DFT-PBEsol gives ScCu2GaO4 (P-3m1) (+1.6% uniaxial strain along [0001]) a strain energy Es of 3.297 meV per atom and a σ (uniaxial, tension positive) of 5.721 GPa. CHGNet 0.3.0 (machine-learned potential) gives NaAg3Li4S4 (P-43m) (+2% biaxial strain in the (001) plane, other dimensions held) a strain energy Es of 3.998 meV per atom and an average in-plane stress (tensile positive) of 1.513 GPa.